AlAs (F-43m) with 6.25% of the Al atoms replaced by Si (1.4×10²¹ cm⁻³), periodic neutral impurities, r2SCAN lattice of the undoped host, spin-orbit coupling neglected by LAK on r2SCAN geometries (remark: the same calculation in HSE06 missed its lab check) → optical effective mass of the electrons 0.535 m_e, unscreened plasma energy 1.88 eV
cubic BN (F-43m) with Ge on 6.25% of the B sites (5.3×10²¹ cm⁻³), periodic array of neutral dopants, at the undoped r2SCAN lattice, no spin-orbit coupling by TASK on r2SCAN geometries (remark: the same calculation in HSE06 missed its lab check) → optical effective mass of the electrons 0.454 m_e, unscreened plasma energy 4.02 eV